Simulation summary

Formula	Symmetry	Theory	Result
tetragonal BaMg₂RhIn	P4/mmm, #123	r2SCAN	average volume of barium atoms by Bader partitioning 31.2 Å^3; average volume of magnesium atoms by Bader partitioning 11.7 Å^3; average volume of rhodium atoms by Bader partitioning 48.0 Å^3; average volume of indium atoms by Bader partitioning 32.2 Å^3
trigonal W₂Mo₆Cr	P-3m1, #164	r2SCAN	average volume of tungsten atoms by Bader partitioning 16.5 Å^3; average volume of molybdenum atoms by Bader partitioning 15.5 Å^3; average volume of chromium atoms by Bader partitioning 11.9 Å^3
Y3Cu	Cmcm	r2SCAN	average volume of yttrium atoms by Bader partitioning 25.8 Å^3; average volume of copper atoms by Bader partitioning 33.4 Å^3
tetragonal ordered Hf₀.₅Zr₄.₅In	P4/mmm, #123	r2SCAN	average volume of hafnium atoms by Bader partitioning 24.7 Å^3; average volume of zirconium atoms by Bader partitioning 21.0 Å^3; average volume of indium atoms by Bader partitioning 29.1 Å^3
tetragonal Sc₂RhPt₃Si₄	P-4m2, #115	r2SCAN	average volume of scandium atoms by Bader partitioning 11.3 Å^3; average volume of rhodium atoms by Bader partitioning 18.1 Å^3; average volume of platinum atoms by Bader partitioning 24.9 Å^3; average volume of silicon atoms by Bader partitioning 11.1 Å^3
monoclinic Cu₂InCl₆	C2/c, #15	r2SCAN+U+rVV10	average volume of copper atoms by Bader partitioning 13.8 Å^3; average volume of indium atoms by Bader partitioning 13.7 Å^3; average volume of chlorine atoms by Bader partitioning 28.0 Å^3
hexagonal Ti₆PdSb₂	P-62m, #189	r2SCAN	average volume of titanium atoms by Bader partitioning 12.9 Å^3; average volume of palladium atoms by Bader partitioning 25.9 Å^3; average volume of antimony atoms by Bader partitioning 29.4 Å^3
orthorhombic TaCrB	Pnma, #62	r2SCAN	average volume of tantalum atoms by Bader partitioning 12.9 Å^3; average volume of chromium atoms by Bader partitioning 10.3 Å^3; average volume of boron atoms by Bader partitioning 10.8 Å^3
Ca4Pd3	R-3m	r2SCAN	average volume of calcium atoms by Bader partitioning 15.5 Å^3; average volume of palladium atoms by Bader partitioning 36.9 Å^3
monoclinic C₁₀H₉NO	P2₁, #4	r2SCAN+rVV10	average volume of carbon atoms by Bader partitioning 9.7 Å^3; average volume of hydrogen atoms by Bader partitioning 5.9 Å^3; average volume of oxygen atoms by Bader partitioning 18.3 Å^3; average volume of nitrogen atoms by Bader partitioning 22.5 Å^3
trigonal KCdCrCl₆	P-31c, #163	r2SCAN+U+rVV10	average volume of potassium atoms by Bader partitioning 21.5 Å^3; average volume of cadmium atoms by Bader partitioning 15.9 Å^3; average volume of chromium atoms by Bader partitioning 9.2 Å^3; average volume of chlorine atoms by Bader partitioning 31.7 Å^3
monoclinic Sr₅La₆Ta₄O₂₄	C2/c, #15	r2SCAN	average volume of strontium atoms by Bader partitioning 16.1 Å^3; average volume of lanthanum atoms by Bader partitioning 18.2 Å^3; average volume of tantalum atoms by Bader partitioning 9.0 Å^3; average volume of oxygen atoms by Bader partitioning 14.0 Å^3
orthorhombic RbLuZnTe₂S	Cmcm, #63	r2SCAN+rVV10	average volume of rubidium atoms by Bader partitioning 27.9 Å^3; average volume of lutetium atoms by Bader partitioning 14.9 Å^3; average volume of zinc atoms by Bader partitioning 14.5 Å^3; average volume of tellurium atoms by Bader partitioning 44.1 Å^3; average volume of sulfur atoms by Bader partitioning 30.1 Å^3
orthorhombic ordered Sr₁.₅Ca₀.₅Sb	Immm, #71	r2SCAN+rVV10	average volume of strontium atoms by Bader partitioning 23.1 Å^3; average volume of calcium atoms by Bader partitioning 18.3 Å^3; average volume of antimony atoms by Bader partitioning 58.3 Å^3
ScNbNi6	Pmm2	r2SCAN	average volume of scandium atoms by Bader partitioning 9.4 Å^3; average volume of niobium atoms by Bader partitioning 12.8 Å^3; average volume of nickel atoms by Bader partitioning 12.7 Å^3
YFeGa5	P4/mmm	r2SCAN	average volume of yttrium atoms by Bader partitioning 14.9 Å^3; average volume of iron atoms by Bader partitioning 13.6 Å^3; average volume of gallium atoms by Bader partitioning 18.7 Å^3
monoclinic Ni(NH₃)₂Br₂	C2/m, #12	r2SCAN+U+rVV10	average volume of nickel atoms by Bader partitioning 10.7 Å^3; average volume of nitrogen atoms by Bader partitioning 14.4 Å^3; average volume of hydrogen atoms by Bader partitioning 3.6 Å^3; average volume of bromine atoms by Bader partitioning 33.7 Å^3
orthorhombic CrRhIr₂	Amm2, #38	r2SCAN	average volume of chromium atoms by Bader partitioning 9.0 Å^3; average volume of rhodium atoms by Bader partitioning 14.0 Å^3; average volume of iridium atoms by Bader partitioning 15.8 Å^3
triclinic CeHf₃O₈	P-1, #2	r2SCAN	average volume of cerium atoms by Bader partitioning 14.8 Å^3; average volume of hafnium atoms by Bader partitioning 10.0 Å^3; average volume of oxygen atoms by Bader partitioning 12.7 Å^3
Rb3CeNb2O8	P-3m1	r2SCAN+U	average volume of rubidium atoms by Bader partitioning 26.4 Å^3; average volume of cerium atoms by Bader partitioning 18.2 Å^3; average volume of niobium atoms by Bader partitioning 11.8 Å^3; average volume of oxygen atoms by Bader partitioning 19.3 Å^3
SrAg4F12	Im-3m	r2SCAN	average volume of silver atoms by Bader partitioning 13.8 Å^3; average volume of strontium atoms by Bader partitioning 16.5 Å^3; average volume of fluorine atoms by Bader partitioning 14.8 Å^3
Sc5Ru4Cd	P4/mmm	r2SCAN	average volume of scandium atoms by Bader partitioning 10.6 Å^3; average volume of ruthenium atoms by Bader partitioning 23.5 Å^3; average volume of cadmium atoms by Bader partitioning 27.3 Å^3
BaPdIn	Pbcm	r2SCAN	average volume of barium atoms by Bader partitioning 29.3 Å^3; average volume of palladium atoms by Bader partitioning 27.2 Å^3; average volume of indium atoms by Bader partitioning 27.1 Å^3
monoclinic Ba₂In₃Bi₂	C2/m, #12	r2SCAN+rVV10	average volume of barium atoms by Bader partitioning 30.3 Å^3; average volume of indium atoms by Bader partitioning 31.5 Å^3; average volume of bismuth atoms by Bader partitioning 45.0 Å^3
monoclinic CsCuCl₃ (cesium copper trichloride)	C2/c, #15	r2SCAN+U+rVV10	average volume of cesium atoms by Bader partitioning 36.0 Å^3; average volume of copper atoms by Bader partitioning 10.5 Å^3; average volume of chlorine atoms by Bader partitioning 28.3 Å^3
monoclinic AgRhSe₄	P2/m, #10	r2SCAN	average volume of silver atoms by Bader partitioning 19.3 Å^3; average volume of rhodium atoms by Bader partitioning 15.6 Å^3; average volume of selenium atoms by Bader partitioning 24.1 Å^3
monoclinic C₁₂H₁₅Cl₂NO₂S	Cc, #9	r2SCAN+rVV10	average volume of carbon atoms by Bader partitioning 9.3 Å^3; average volume of hydrogen atoms by Bader partitioning 6.4 Å^3; average volume of oxygen atoms by Bader partitioning 17.9 Å^3; average volume of nitrogen atoms by Bader partitioning 13.5 Å^3; average volume of sulfur atoms by Bader partitioning 5.4 Å^3; average volume of chlorine atoms by Bader partitioning 30.4 Å^3
LaIn2Bi2	Cmcm	r2SCAN+rVV10	average volume of lanthanum atoms by Bader partitioning 24.3 Å^3; average volume of indium atoms by Bader partitioning 26.8 Å^3; average volume of bismuth atoms by Bader partitioning 34.9 Å^3
orthorhombic C₆H₆MnO₆S	Pnma, #62	r2SCAN+rVV10	average volume of manganese atoms by Bader partitioning 9.7 Å^3; average volume of hydrogen atoms by Bader partitioning 3.4 Å^3; average volume of carbon atoms by Bader partitioning 9.2 Å^3; average volume of oxygen atoms by Bader partitioning 16.2 Å^3; average volume of sulfur atoms by Bader partitioning 24.2 Å^3
monoclinic NiPt₃Si₄	P2₁/m, #11	r2SCAN	average volume of nickel atoms by Bader partitioning 11.8 Å^3; average volume of platinum atoms by Bader partitioning 19.8 Å^3; average volume of silicon atoms by Bader partitioning 10.8 Å^3
triclinic C₈H₇O₉Tb	P-1, #2	r2SCAN+rVV10	average volume of terbium atoms by Bader partitioning 13.2 Å^3; average volume of hydrogen atoms by Bader partitioning 4.0 Å^3; average volume of carbon atoms by Bader partitioning 6.2 Å^3; average volume of oxygen atoms by Bader partitioning 15.0 Å^3
trigonal ordered W₀.₂₅Mo₀.₇₅Te₀.₅Se₀.₅S	P3m1, #156	r2SCAN+rVV10	average volume of tungsten atoms by Bader partitioning 13.4 Å^3; average volume of molybdenum atoms by Bader partitioning 13.9 Å^3; average volume of tellurium atoms by Bader partitioning 26.9 Å^3; average volume of selenium atoms by Bader partitioning 23.9 Å^3; average volume of sulfur atoms by Bader partitioning 22.0 Å^3